Computed values

- Zn₄CoRu₃La₂ in P4̄m2, #115: HSE12s (remark: doubtful) volume 19.0 Å³ per atom
- SnLi₃ in Fm3̄m, #225: r2SCAN density of states within about 0.2 eV of the Fermi level 0.322 states/eV per atom, mean Fermi velocity 8.323 10⁵ m/s